DFT results

crystal, space group, functional, electron effective mass [m₀]
Ti2Sn3S10, C2/m, PBE+D3(BJ), 0.91